Simulation summary

monoclinic CdZn3O4 (Cm); DFT (PBEsol); Debye temperature derived from elastic moduli: 321.3 K
orthorhombic InGaAlAs3 (Imm2); MACE-MPA-0 (machine-learned potential); Debye temperature derived from elastic moduli: 268.5 K
rhombohedral InAl2GaO6 (R3); r2SCAN meta-GGA; Debye temperature derived from elastic moduli: 699.4 K
monoclinic InGaAl2Sb4 (Pm); DFT (PBEsol); Debye temperature derived from elastic moduli: 244.5 K
monoclinic In2GaAlP4 (Cm); DFT (PBEsol); Debye temperature derived from elastic moduli: 362.7 K
CdPb3Se4 (Pm-3m); PET-OMAD-S (machine-learned potential); Debye temperature derived from elastic moduli: 189.5 K
monoclinic Ta3Nb3C4N2 (Pm); MACE-MPA-0 (machine-learned potential); Debye temperature derived from elastic moduli: 399.7 K
monoclinic ZnCdSn2O6 (Cm); MACE-MPA-0 (machine-learned potential); Debye temperature derived from elastic moduli: 408.2 K
cubic Sn4Te3S (Pm-3m); PET-OMat-S (machine-learned potential); Debye temperature derived from elastic moduli: 195.4 K
trigonal TaNbSi (P3m1); DFT (PBE); Debye temperature derived from elastic moduli: 257.8 K
tetragonal YScInN3 (I4mm); DFT (PBEsol); Debye temperature derived from elastic moduli: 588.1 K
tetragonal TiZrCN (P4/mmm); DFT (PBEsol); Debye temperature derived from elastic moduli: 809.2 K
triclinic ZrW3O8 (P1); SevenNet-0 (machine-learned potential) (remark: doubtful: it relaxed to a cell whose proportions differ from the given one's by over 8%); Debye temperature derived from elastic moduli: 330.6 K
NaGeSiN3 (Cm); DFT (PBE); Debye temperature derived from elastic moduli: 716.5 K
monoclinic VMoCo4 (C2/m); PET-OMat-S (machine-learned potential); Debye temperature derived from elastic moduli: 462.3 K
monoclinic TaW6 (C2/m); DFT (PBEsol); Debye temperature derived from elastic moduli: 365.9 K
orthorhombic Ga4AlSb5 (Imm2); PET-OMat-S (machine-learned potential); Debye temperature derived from elastic moduli: 257.2 K
Ga2AsSb (Pmc21); MACE-MPA-0+D3(BJ) (machine-learned potential); Debye temperature derived from elastic moduli: 267.3 K
monoclinic Ga3AlAs3Sb (Cm); MACE-MPA-0 (machine-learned potential); Debye temperature derived from elastic moduli: 277.8 K
Ga5AlSb6 (C222); MACE-MPA-0+D3(BJ) (machine-learned potential); Debye temperature derived from elastic moduli: 238.9 K
trigonal CsTlTiF6 (P3m1); PET-MAD-S 1.6 (machine-learned potential); Debye temperature derived from elastic moduli: 197.1 K
GeSn3Si2N8 (Pm); PET-OMat-S (machine-learned potential); Debye temperature derived from elastic moduli: 444.8 K
orthorhombic GaAlAsP (I212121); r2SCAN+D3(BJ)-ATM; Debye temperature derived from elastic moduli: 426.7 K
trigonal Ba2SrTi3O9 (P-3m1); DFT (PBE); Debye temperature derived from elastic moduli: 612.8 K